First-principles data

When P replacing S (P_S) (site 5 of 10) in rhombohedral ordered W0.8Mo0.2S2 (No. 160) (1 in 30) is calculated with PET-MAD-S 1.6+D3(BJ) (machine-learned potential), the substitution energy is 1.45 eV.
When Cd replacing Li (Cd_Li) in rhombohedral Li2BaMg2Si2 (No. 166) (1 in 14) is calculated with r2SCAN+SOC, the substitution energy is 0.49 eV.
We ran DFT-LDA on Zn replacing Ga (Zn_Ga) (next to 3 As and 1 P) in orthorhombic Ga3Al3PAs5 (No. 25) (1 in 6) and found that its substitution energy is 0.83 eV.
We ran HSE on Zn replacing Ga (Zn_Ga) in MAX-phase Nb2GaC (1 in 8) and found that its substitution energy is 0.64 eV.
We ran r2SCAN+rVV10 on Li replacing Pd (Li_Pd) (next to 4 Au, 7 Pd and 1 W) in orthorhombic WPd4Au (No. 47) (1 in 24) and found that its substitution energy is -0.39 eV.
When Ge replacing C (Ge_C) (next to 2 Ta and 4 Ti) in cubic TaTi3C4 (No. 221) (1 in 16) is calculated with GGA-PBEsol (remark: doubtful), the substitution energy is 3.92 eV.
We ran DFT-LDA on Cd replacing Ge (Cd_Ge) in spinel Mg2GeO4 (1 in 8) (remark: doubtful: it includes the strain energy of another functional's geometry) and found that its substitution energy is 6.88 eV.
We ran DFT-LDA on Se replacing Bi (Se_Bi) in cubic Y4Sb3Bi (No. 221) (1 in 4) (remark: doubtful: it includes the strain energy of another functional's geometry) and found that its substitution energy is -1.99 eV.